DFT results

According to DFT-HSE06, interstitial-type O defect near the boundary of non-crystalline HfO2 on non-crystalline InGa3Zn2O8 (0.1 Å inward from interface 2 in amorphous HfO2, bonded to 1 In + 2 O at q = +2 and to 2 Ga + 1 In + 1 Zn at q = -2) (remark: one site in one model; one charge is only metastable; the glass itself may hold the carrier; the defect moves or rebonds away from this site; this method missed its lab check) has an Et − Ev (0/-1), a-InGa3Zn2O8 of 2.88 eV, a (0/-1) charge transition level below the CBM of amorphous InGa3Zn2O8 of -0.02 eV, an Et − Ev (0/-1), a-HfO2 of 2.74 eV and a (0/-1) charge transition level below the CBM of amorphous HfO2 of 2.81 eV.